First-principles data

Ca3Ag3AsP2 (P3) was studied in r2SCAN, where its energy relative to the P-62m ordering with 67% unlike pairs equals 1.916 meV per atom.